Simulation summary

Compound & Space group & Method & Result \\
\hline
Ag4AlSn3Sr2 & P-4m2, #115 & r2SCAN meta-GGA & interband ε2 (3 eV) 9.4; interband ε2 (5 eV) 5.1 \\
AgCa3Cu8 & R3m, #160 & r2SCAN meta-GGA & volume 16 Å³/atom \\
Ca8PZn2 & C2/m, #12 & r2SCAN meta-GGA & resistivity times mean free path along worst axis 57.4 ×10⁻¹⁶ Ω m²; spin polarisation of current 7 % \\
Cu6Sn5Y3 & Immm, #71 & r2SCAN meta-GGA & interband ε2 (3 eV) 16; interband ε2 (5 eV) 9.1 \\
CrO6ReSr & P312, #149 & HSE06 hybrid DFT & sizes of the largest moments within atomic spheres (Cr) 2.42 μB \\
NbSiO4 & I41/amd & r2SCAN meta-GGA & mean spins with what they induce (Nb) 1 μB \\
Ga3Sr2 & Fdd2, #43 & r2SCAN meta-GGA & colour CIELAB (L*) 82; colour CIELAB (a*) -2; colour CIELAB (b*) 6; colour CIELAB (C*) 6 \\
H2ILa2P & P-3m1, #164 & r2SCAN meta-GGA & mean electron mass 0.53 m_e \\
Nb2Si6Ta & C222, #21 & r2SCAN meta-GGA & elastic constant (C11) 373 GPa; elastic constant (C12) 71.0 GPa; elastic constant (C13) 86.6 GPa; elastic constant (C22) 375 GPa; elastic constant (C23) 84.0 GPa; elastic constant (C33) 476 GPa \\
NpO6RbW & Imma, #74 & r2SCAN meta-GGA & effective density of valence states at 300 K 3.5e+19 per cm³; distance to the next valence band of its spin 0.20 eV; distance to the valence top of the other spin 1.72 eV \\
Ag2CrO5 & C2/c, #15 & HSE06 hybrid DFT & computed band gap 0.8 eV \\
FrMn(HSO4)(SO4)·2H2O & P1, #1 & r²SCAN+U & effective density of valence states at 300 K 3.9e+20 per cm³; distance to the next valence band of its spin 0.09 eV; distance to the valence top of the other spin 1.26 eV \\